When Sc6GeS5 (C2/m) is calculated with DFT (r2SCAN), the incompressibility is 99 GPa.
We ran r2SCAN shifted to the HSE06 gap on YRa2O3Cl (P4/nmm) and found that its static refractive index n(0) is 1.89, its ε_inf is 3.58, its index of refraction at 589 nm is 1.92, its static electronic birefringence is 0.022, its birefringence value (Δn) at λ = 589 nm is 0.023 and its Abbe value is 40.
We ran DFT (r2SCAN) on Y3GaSi (yttrium gallium silicide) (Cmmm) and found that its absorption cross section per unit volume of a small sphere in water from 400 to 700 nm is 21 μm²/μm³ and its absorption cross section per unit volume of a small sphere in water from 700 to 1350 nm is 5.1 μm²/μm³.
We ran r2SCAN+rVV10 on Sc2SeBr2 (R-3m) and found that its ε2^inter(0.5 eV) is 8.4, its ε2^inter(0.75 eV) is 1.6, its ε2^inter(1 eV) is 0.75, its ε2^inter(1.25 eV) is 6.1, its ε2^inter(1.5 eV) is 8.8 and its ε2^inter(2 eV) is 8.0.